Ga2Al6Te2Se3S3 in P3m1 by PBE+D3(BJ) → hole mass (harmonic mean over directions) 0.318 m_e, energy of mixing from Ga8Te2Se3S3 and Al8Te2Se3S3 in the P3m1 structure 6.689 meV/atom